| formula | space group | system | theory | remark | charge-state transition level (+1/0) referenced to the VBM [eV] | charge-state transition level (+1/0) under the CBM [eV] |
|---|---|---|---|---|---|---|
| monoclinic ZrO2 | P21/c | Tc on Zr's site, net spin 2 μB at charge +1 and 3 μB at charge 0 | r2SCAN meta-GGA | this method missed its lab check | 1.48 | 2.67 |